- BiTaSe4 in P-6m2, on the lattice of BiTaS4: DFT (LDA) average DOS within approximately ±0.2 eV of the Fermi level 0.808 states/eV per atom
- CsCl-type RbCl, +2.4% (110) biaxial strain, out-of-plane dimension fixed: rSCAN E_strain 3.752 meV/atom, average in-plane normal stress (+ tensile, − compressive) 1.032 GPa
- CuIn2Se3Br in P1, +2% uniaxial deformation along [100], cell otherwise fixed: DFT (LDA) calculated lowest direct bandgap 0.540 eV
- BaSrTi2O6 (barium strontium titanium oxide) in P4/mmm, under uniaxial strain of +0.75% in the [001] direction: DFT-PBE V/N 12.7 Å^3/atom
- Co-Cu-Al compound CoCuAl2 in P4/mmm: DFT (r2SCAN) average DOS within approximately ±0.2 eV of the Fermi level 0.260 states/eV per atom, average electron speed at the Fermi level 7.905 10⁵ m/s, spin polarization P close to the Fermi level 5.51 %, highest spin magnetic moment among all atomic sites 0.767 μ_B
- YScTa2O8 (yttrium scandium tantalum oxide) in P2, +1.6% (001) biaxial strain: DFT-PBE (remark: doubtful) average electron effective mass 2.08 m_e
- antifluorite Mg2C, under uniaxial strain of -3.6% in the [001] direction: DFT-PBEsol static dielectric constant κ 15.6
- Li-Au-Tl compound Li2AuTl in F-43m: WC average DOS within approximately ±0.2 eV of the Fermi level 0.302 states/eV per atom, average electron speed at the Fermi level 10.38 10⁵ m/s